Computed values

cubic PbNbF6 in Fm-3m, (0 0 1)-oriented surface, film 8.8 angstroms in thickness by PBEsol → γ_surf 0.14 J/m^2
trigonal GaBN2 in P3m1, (11-20)-oriented surface, film 7.2 angstroms in thickness by AM05 (remark: doubtful: it includes the strain energy of another functional's geometry) → γ_surf 0.76 J/m^2
CsClF2 in C2/m, (010) surface, 12.1 Å film by HSE06 → γ_surf 0.13 J/m^2
Pt5AgZn6 in Cmmm, (010) surface, 6.0 Å film by WC (remark: doubtful: it includes the strain energy of another functional's geometry) → γ_surf 1.98 J/m^2
Pd4Ni5 in I4/mmm, (110) surface, 11.0 Å film by SOGGA (remark: doubtful: it includes the strain energy of another functional's geometry) → γ_surf 2.05 J/m^2
Sc4Co in I4/m, (101) surface, 5.9 Å film by r2SCAN → γ_surf 1.12 J/m^2
orthorhombic BaCaHgBi2 in Cmc2_1, (1 1 0)-oriented surface, film 9.4 angstroms in thickness by vdW-DF-cx (remark: doubtful: it includes the strain energy of another functional's geometry) → γ_surf 0.71 J/m^2
rhombohedral In3Ga2P4Sb in R3m, (11-20)-oriented surface, film 4.1 angstroms in thickness by HSE06 (remark: doubtful: it includes the strain energy of another functional's geometry) → γ_surf 0.40 J/m^2
HfZr5C4 in C2/m, (100) surface, 13.9 Å film by MACE-MPA-0 (machine-learned potential) → γ_surf 1.58 J/m^2
beta-PbO2 in P4_2/mnm, (0 0 1)-oriented surface, film 5.1 angstroms in thickness by MACE-MPA-0 (machine-learned potential) → γ_surf 1.24 J/m^2
tetragonal BaMg2Ge2 in I4/mmm, (1 0 0)-oriented surface, film 6.9 angstroms in thickness by LDA (remark: doubtful: it includes the strain energy of another functional's geometry) → γ_surf 1.10 J/m^2
tetragonal BaScZn2 in P4/mmm, (1 1 0)-oriented surface, film 10.0 angstroms in thickness by PBEsol → γ_surf 0.71 J/m^2
hexagonal Pt3Al2 in P6_3/mmc, (0001)-oriented surface, film 19.4 angstroms in thickness by SOGGA (remark: doubtful: it includes the strain energy of another functional's geometry) → γ_surf 1.43 J/m^2
tetragonal Mn2Ga5 in P4/mbm, (1 0 0)-oriented surface, film 13.0 angstroms in thickness by r2SCAN → γ_surf 1.07 J/m^2
monoclinic CoPS in P2_1/c, (0 1 0)-oriented surface, film 10.7 angstroms in thickness by SG4 (remark: doubtful: it includes the strain energy of another functional's geometry) → γ_surf 1.68 J/m^2
tetragonal Y4SiGeS2 in I-4m2, (1 0 0)-oriented surface, film 8.5 angstroms in thickness by r2SCAN+SOC (remark: doubtful: it includes the strain energy of another functional's geometry) → γ_surf 0.81 J/m^2
Pd3Sb2 in Ibam, (010) surface, 5.4 Å film by LDA (remark: doubtful: it includes the strain energy of another functional's geometry) → γ_surf 0.89 J/m^2
tetragonal KHI2 in I4/mcm, (1 0 0)-oriented surface, film 3.9 angstroms in thickness by HSE12s (remark: doubtful: it includes the strain energy of another functional's geometry) → γ_surf 0.09 J/m^2
monoclinic Fe2Zr3Si4 in C2/m, (0 1 0)-oriented surface, film 3.9 angstroms in thickness by PBEsol → γ_surf 2.28 J/m^2
orthorhombic BiAsS3 in Pnma, (0 1 0)-oriented surface, film 7.5 angstroms in thickness by r2SCAN (remark: doubtful: it includes the strain energy of another functional's geometry) → γ_surf 0.24 J/m^2
MgY2HfO6 in P21/c, (010) surface, 5.7 Å film by r2SCAN+D3(BJ) → γ_surf 1.72 J/m^2
NiCu in I41/amd, (001) surface, 8.7 Å film by EAM (force field) → γ_surf 2.70 J/m^2
rhombohedral Au4In2Sb in R-3m, (11-20)-oriented surface, film 3.6 angstroms in thickness by HSE12 (remark: doubtful: it includes the strain energy of another functional's geometry) → γ_surf 0.49 J/m^2
orthorhombic KO in Cmce, (1 1 0)-oriented surface, film 4.8 angstroms in thickness by LDA (remark: doubtful: it includes the strain energy of another functional's geometry) → γ_surf 0.44 J/m^2
tetragonal ScMo2Al4 in I4/mmm, (1 0 1)-oriented surface, film 4.1 angstroms in thickness by HSE06 (remark: doubtful: it includes the strain energy of another functional's geometry) → γ_surf 1.78 J/m^2
tetragonal Rb in I4/mmm, (0 0 1)-oriented surface, film 16.0 angstroms in thickness by r2SCAN → γ_surf 0.10 J/m^2
rhombohedral NiAgCu5 in R3m, (11-20)-oriented surface, film 5.2 angstroms in thickness by PBEsol → γ_surf 1.75 J/m^2
monoclinic Nb2Al3 in C2/m, (1 0 0)-oriented surface, film 3.5 angstroms in thickness by r2SCAN → γ_surf 2.00 J/m^2
Ag2CuAl2 in Imm2, (010) surface, 7.5 Å film by r2SCAN+SOC (remark: doubtful: it includes the strain energy of another functional's geometry) → γ_surf 1.27 J/m^2
orthorhombic Au6Cu5 in Immm, (0 0 1)-oriented surface, film 17.8 angstroms in thickness by r2SCAN → γ_surf 1.20 J/m^2
YScInAl in F-43m, (110) surface, 12.5 Å film by MACE-MPA-0 (machine-learned potential) → γ_surf 0.97 J/m^2
AuCu in I41/amd, (100) surface, 11.3 Å film by rev-vdW-DF2 (remark: doubtful: it includes the strain energy of another functional's geometry) → γ_surf 1.48 J/m^2